{"formula": "CaMgO2", "sg": "Pmmn", "case": "+2.4% biaxial strain in the (001) plane", "xc": "PET-MAD-S 1.6 (machine-learned potential)", "total energy per atom referenced to zero strain [meV/atom]": 11.48, "mean in-plane stress σ∥ (positive = tensile) [GPa]": 6.406}
{"formula": "ordered Ge₀.₇₅Si₀.₂₅", "sg": "Pmma", "case": "(010) in-plane biaxial strain of +3%", "xc": "rVV10", "total energy per atom referenced to zero strain [meV/atom]": 16.27, "mean in-plane stress σ∥ (positive = tensile) [GPa]": 3.713}
{"formula": "Cu₂CdSnSSe₃", "sg": "Cm", "case": "under uniaxial strain of +2% in the [010] direction", "xc": "r²SCAN+rVV10", "total energy per atom referenced to zero strain [meV/atom]": 1.962, "uniaxial stress (tension positive) [GPa]": 1.346}
{"formula": "YScIn₂N₄", "sg": "I4̄m2", "case": "+4.5% biaxial strain parallel to (001), zero out-of-plane strain", "xc": "DFT-r2SCAN", "total energy per atom referenced to zero strain [meV/atom]": 53.38, "mean in-plane stress σ∥ (positive = tensile) [GPa]": 13.25}
{"formula": "CsSnF₂Br", "sg": "Cm", "case": "under uniaxial strain of -1.5% in the [010] direction", "xc": "DFT-PBEsol", "total energy per atom referenced to zero strain [meV/atom]": 0.441, "uniaxial stress (tension positive) [GPa]": -0.353}
{"formula": "InAl₆N₇", "sg": "R3m", "case": "under uniaxial strain of +0.5% in the [0001] direction", "xc": "DFT-PBEsol", "total energy per atom referenced to zero strain [meV/atom]": 0.334, "uniaxial stress (tension positive) [GPa]": 1.920}
{"formula": "LiBiS₂", "sg": "R3̄m", "case": "+1.5% biaxial strain parallel to (0001), zero out-of-plane strain", "xc": "SevenNet-0 (machine-learned potential)", "total energy per atom referenced to zero strain [meV/atom]": 3.339, "mean in-plane stress σ∥ (positive = tensile) [GPa]": 1.601}
{"formula": "CuNiGe₃O₈", "sg": "Cm", "case": "(100) in-plane biaxial strain of -2.25%", "xc": "DFT-PBEsol", "remark": "doubtful: two programs disagree under PBEsol", "total energy per atom referenced to zero strain [meV/atom]": 13.61}
{"formula": "Mg₂ZnO₃", "sg": "P4/nmm", "case": "under uniaxial strain of +3% in the [100] direction", "xc": "AM05", "total energy per atom referenced to zero strain [meV/atom]": 6.719, "uniaxial stress (tension positive) [GPa]": 7.153}
{"formula": "Ag3PS4", "sg": "Pmn21", "case": "+1% biaxial strain in the (100) plane, other dimensions held", "xc": "PET-MAD-S 1.6 (machine-learned potential)", "total energy per atom referenced to zero strain [meV/atom]": 1.510, "mean in-plane stress σ∥ (positive = tensile) [GPa]": 1.100}
{"formula": "α-PbO2-type SnO2", "sg": "Pbcn", "case": "+2.4% biaxial strain in the (001) plane", "xc": "rigid-ion Morse (force field)", "total energy per atom referenced to zero strain [meV/atom]": 15.29, "mean in-plane stress σ∥ (positive = tensile) [GPa]": 8.242}
{"formula": "La2Y2O4TeSe", "sg": "Amm2", "case": "+2% biaxial strain in the (001) plane", "xc": "DFT-PBEsol", "total energy per atom referenced to zero strain [meV/atom]": 8.793, "mean in-plane stress σ∥ (positive = tensile) [GPa]": 3.522}
{"formula": "AlB₂N₃", "sg": "Imm2", "case": "uniaxial [010] strain of -1.5%, laterally clamped", "xc": "PET-OMAD-S (machine-learned potential)", "total energy per atom referenced to zero strain [meV/atom]": 3.304, "uniaxial stress (tension positive) [GPa]": -9.960}
{"formula": "Cs₂PdH₄", "sg": "P4₂/mnm", "case": "under uniaxial strain of +3.6% in the [001] direction", "xc": "DFT (LDA)", "total energy per atom referenced to zero strain [meV/atom]": 1.127, "uniaxial stress (tension positive) [GPa]": 0.473}
{"formula": "spinel cadmium indate", "case": "(110) in-plane biaxial strain of -1%", "xc": "DFT-PBEsol", "total energy per atom referenced to zero strain [meV/atom]": 1.823, "mean in-plane stress σ∥ (positive = tensile) [GPa]": -2.103}
{"formula": "Hg₂MgZn₃S₆", "sg": "Cm", "case": "applied [001]–[010] shear of +4.5%", "xc": "DFT-r2SCAN", "total energy per atom referenced to zero strain [meV/atom]": 3.082, "shearing stress (τ) [GPa]": 0.995}